DFT results

ZrNbO4 (P-4m2) was studied in AM05 (remark: doubtful), where its density of electronic states g(E) within roughly 0.4 eV on either side of the Fermi level equals 0.483 states/eV per atom. Within PBE, Sb substituting for Si in 3R-CaSi2 (R-3m) (under -1.2% of biaxial strain in the (0001) plane, 6.25% Sb) is found to have a density of electronic states g(E) within roughly 0.4 eV on either side of the Fermi level of 0.277 states/eV per atom. Within r2SCAN, F on the H site in fluorite-type niobium dihydride (Fm-3m, No. 225) (1-in-16 replacement) is found to have a density of electronic states g(E) within roughly 0.4 eV on either side of the Fermi level of 0.304 states/eV per atom. Within PBE, cubic Co$_3$Tc (Pm-3m, No. 221) is found to have a density of electronic states g(E) within roughly 0.4 eV on either side of the Fermi level of 1.475 states/eV per atom, a near-E$_F$ spin polarization of 14.25 %, a Hill-averaged shear modulus G$_H$ of 135.2 GPa, a VRH Young's modulus of 344.2 GPa, a Γ-point frequency of the computational cell's topmost phonon branch of 222.6 cm^-1 and a largest atomic spin magnetic moment of 0.519 Bohr magnetons. Within GFN1-xTB (tight binding), monoclinic Si$_3$CGe$_2$ (Cm, No. 8) is found to have a density of electronic states g(E) within roughly 0.4 eV on either side of the Fermi level of 0.074 states/eV per atom. Within PBEsol, tetragonal PtMn (P4/mmm, No. 123) is found to have a density of electronic states g(E) within roughly 0.4 eV on either side of the Fermi level of 0.600 states/eV per atom and a largest atomic spin magnetic moment of 3.419 Bohr magnetons. In the lab, it shows an ordered moment of 4.3 μB (tetragonal, for Mn, 290 K). A neutral Nb vacancy (site 2 of 4) in Ta3Nb4VN8 (Cm) (32-atom cell) was studied in PBEsol, where its density of electronic states g(E) within roughly 0.4 eV on either side of the Fermi level equals 0.247 states/eV per atom. Nb on the Ti site (next to 2 Ag, 4 Cu and 8 Ti) in tetragonal Ti$_2$AgCu (P4mm, No. 99) (1-in-16 replacement) was studied in r2SCAN, where its density of electronic states g(E) within roughly 0.4 eV on either side of the Fermi level equals 0.566 states/eV per atom.